Simulation summary

Task: estimate the HSE06 on r2SCAN geometries result for a Ga atom (neighbours O at 1.82, 1.86 and 1.93 Å; nearest metal Ga at 2.78 Å; 1.76 Å from the defect) with the most spin in its sphere at an O vacancy (charge +1; the missing O was bonded to 2 Ga; nearest metals Ga at 1.8 Å, Ga at 1.9 Å, Ga at 2.6 Å, Ga at 3.6 Å and Ga at 3.6 Å) in Ga<sub>2</sub>O<sub>3</sub> in the amorphous phase (remark: not checked against measurements; a learned potential made the glass; the structure isn't a minimum in HSE06; this method's Ga and In couplings were 30 to 70% too small in two measured radicals; the isotropic part lacks core polarization; this form is never the stable one in HSE06).
Answer: ⁶⁹Ga isotropic hyperfine coupling constant 2072 MHz, principal value of A(⁶⁹Ga) with the smallest magnitude 1993 MHz, principal ⁶⁹Ga hyperfine coupling constant of intermediate magnitude 1994 MHz and principal ⁶⁹Ga hyperfine coupling constant of largest magnitude 2230 MHz